Simulation summary

formula & system & method & remark & result \\
\hline
gas-phase dissociative electron attachment e⁻ + GeH3(OMe) → GeH2(OMe) + H⁻ & - & ωB97M-V//ωB97X-D3(BJ) & not checked against measurements & thermochemical threshold energy at 0 K 2.71 eV \\
H(ads) on bare TaC(100), atomic adsorption & coverage 0.78 per nm² & RPBE & - & shortest bond from adsorbate H to surface Ta 1.83 Å \\